Simulation summary

Formula	Symmetry	Case	Method	Remark	Result
WZ indium monophosphide	-	(10-10) facet, t_film = 3.6 Å	GGA-PBE	-	nearest-neighbor distance averaged over all atoms 2.513 Å; geometric slab thickness excluding atomic radii 1.845 Å; smallest interatomic separation 2.513 Å
tetragonal GeSi5	I-4m2, #119	neutral Cu interstitial defect, 30-atom host supercell	GGA-PBEsol	-	computed max. energy gap near EF 0.210 eV; computed energy gap between occupied and unoccupied states 0.000 eV
tetragonal Pt2CdZn	P4/mmm, #123	(110) facet, t_film = 8.2 Å	r²SCAN	-	nearest-neighbor distance averaged over all atoms 2.658 Å; geometric slab thickness excluding atomic radii 6.661 Å; smallest interatomic separation 2.565 Å
Mg3ZnO4	Pm-3m	-	HSE	-	computed max. energy gap near EF 4.184 eV; computed energy gap between occupied and unoccupied states 4.184 eV
hexagonal KSrCO3F	P-6m2, #187	(11-20) facet, t_film = 5.2 Å	GGA-PBE	-	ionization potential (IP) 5.17 eV
monoclinic SnSi2Ge3	Cm, #8	Ge-site P (site 6 of 6), substituted fraction x = 1/18	GGA-PBEsol	doubtful	substitutional energy 0.37 eV
thortveitite-type indium digermanate	C2/m, #12	(110) facet, t_film = 16.0 Å	HSE06@PBE	-	electron affinity 5.60 eV
rhombohedral diindium trisulfide	R-3, #148	(11-20) facet, t_film = 6.5 Å	LDA	-	specific surface energy 0.42 J m⁻²
schiavinatoite (BNbO4)	-	(110) facet, t_film = 4.4 Å	LDA	-	electron affinity 5.61 eV
trigonal In2CO	P3m1, #156	-	GGA-PBE	doubtful	D(E) averaged from about 0.4 eV below to about 0.4 eV above EF 0.177 states/eV per atom
YCo2Ge2	I4/mmm	(100) surface, 5.9 Å film	r²SCAN	-	work function φ 4.15 eV
MgHgZn3S5	Cm	neutral Mg-on-Zn antisite (site 2 of 3), 30-atom cell, from the pure elements	PET-OMat-S (machine-learned potential)	-	E_form -1.25 eV
PdPtSn8	C222	-	GGA-PBEsol	-	ΔE_mix vs. Ccce PtSn4 and Ccce PdSn4 1.67 meV per atom
NbWSe2Te2	P3m1	As substituting for Se (next to 3 Nb), 1 in 8	PBE+D3(BJ)	-	substitutional energy 1.42 eV
manganese thiophosphate	-	two-dimensional (2D) nanosheet	GGA-PBE	-	electron affinity 5.16 eV
WVO4	Cmmm	(010) surface, 13.5 Å film	LDA	-	work function φ 5.79 eV